Calculated properties

At the SevenNet-l3i5 (machine-learned potential) level, HfZr2N3 (P-3m1) shows a lowest optical phonon at the zone centre (negative if imaginary) of 102.8 cm⁻¹.

According to GFN1-xTB (tight binding), CoNiSi4 (P4/mmm) (-2% biaxial strain in the (001) plane) has a lowest optical phonon at the zone centre (negative if imaginary) of 68.20 cm⁻¹.

According to PET-OMat-S (machine-learned potential), Co2 Rh1 Ta1 (P4/mmm, No. 123) (biaxially strained by -0.75% in the (100) plane) has a lowest optical phonon at the zone centre (negative if imaginary) of 136.0 cm⁻¹.

According to DFT-PBE, Mo1 O1 S1 (F4̄3m, No. 216) (+5.4% [001]/[110] shear strain) has a lowest optical phonon at the zone centre (negative if imaginary) of 222.6 cm⁻¹.

At the DFT-PBEsol level, As2 Ga1 K2 Na1 (Ibam, No. 72) (biaxially strained by -2% in the (001) plane) shows a lowest optical phonon at the zone centre (negative if imaginary) of 73.43 cm⁻¹.

At the MACE-MPA-0 (machine-learned potential) level, ordered ZnSe₀.₅Te₀.₅ (P3m1, No. 156) (P = 8 GPa) shows a lowest optical phonon at the zone centre (negative if imaginary) of 38.50 cm⁻¹.

At the DFT-PBE level, α-germanium telluride (R3m, No. 160) (biaxially strained by -1% in the (112̄0) plane) shows a lowest optical phonon at the zone centre (negative if imaginary) of 89.67 cm⁻¹.

At the DFT (LDA) level, t-zirconia (P = 3 GPa) shows a lowest optical phonon at the zone centre (negative if imaginary) of 148.3 cm⁻¹, a mean electronic relative permittivity of 5.614, a long-wavelength refractive index (mean over directions) of 2.369 and a birefringence (extraordinary less ordinary index) of -0.097. In experiments on ZrO2 (baddeleyite, P21/c) at ambient pressure, the size of the birefringence is 0.07 (greatest minus least index). In experiments on ZrO2 (tetragonal, P42/nmc), the refractive index is 2.05 (film, visible region, approximate). In experiments on ZrO2 (tetragonal, P42/nmc) at ambient pressure, the electronic permittivity is 4.9 (orientation average).

At the DFT-PBE level, Al2 As1 Ga1 N2 (Imm2, No. 44) shows a lowest optical phonon at the zone centre (negative if imaginary) of 118.3 cm⁻¹.

According to DFT-PBE, Pb2NbZrO6 (P4/mmm) has a lowest optical phonon at the zone centre (negative if imaginary) of -75.80 cm⁻¹.

At the DFT-PBEsol level, Rb₂SiF₆ (rubidium hexafluorosilicate) (Fm3̄m, No. 225) (uniaxial strain ∥ [111]: -1%) shows a lowest optical phonon at the zone centre (negative if imaginary) of 66.25 cm⁻¹, a mean electronic relative permittivity of 1.953, a long-wavelength refractive index (mean over directions) of 1.397 and a birefringence (extraordinary less ordinary index) of 0.000. Experiment gives unstrained Rb2SiF6 (Fm-3m) a refractive index of 1.3534 (at 589 nm).

At the DFT (LDA) level, AlB₂ (aluminum diboride) (P6/mmm, No. 191) shows a lowest optical phonon at the zone centre (negative if imaginary) of 305.1 cm⁻¹.